Calculated properties

formula & system & functional & remark & ¹⁷O QCC (C_Q) [MHz] & asymmetry parameter of the nuclear quadrupole interaction \\
\hline
low-density non-crystalline InGaZnO$_{4}$ (mass density 5.53 g/cm³) & O atom (bonded to 1 Ga and 2 Zn; 2.93 Å from the defect) at an O vacancy holding one H (charge +1; as H on metal; the missing O was bonded to 2 In and 1 Ga; nearest metals Ga at 2.0 Å, In at 2.1 Å, In at 2.7 Å, Ga at 3.0 Å and Zn at 3.3 Å) & r²SCAN & such values missed their lab check; a learned potential made the glass & 5.12 & 0.38 \\